α-cristobalite SiO₂(101) slab with single (Q3) silanols at a coverage of 4.9 nm⁻², O atom (in Cl2HO3Si; bonded to O and Si) of the adsorbed product of the step O-SiHCl2* + O3 → O-SiCl2(OOOH)* (earlier: SiHCl3 binds at O-H and loses Cl as HCl), at a coverage of 0.61/nm²
functional: PBEsol ΔSCF on r2SCAN+rVV10 geometries
remark: its lab check passed, but had no case like this; the product may have lower forms
core-level O 1s binding energy (from the vacuum level of the adsorbate-free surface, calibrated to one measured line): 538.87 eV
core-level O 1s binding-energy shift (relative to the substrate's own line): 0.93 eV

sublimation La2(OtBu)2(C5H5)4(s) → La2(OtBu)2(C5H5)4(g), molecular solid, space group: P21/c, formula units per primitive cell: 2, packing: hypothetical, from the Er analog
functional: r2SCAN+rVV10//rev-vdW-DF2
remark: the same calculation in rev-vdW-DF2 missed its lab check on differences between like compounds
static sublimation energy (no vibrations): 177.7 kJ/mol
sublimation enthalpy at 298 K: 172.9 kJ/mol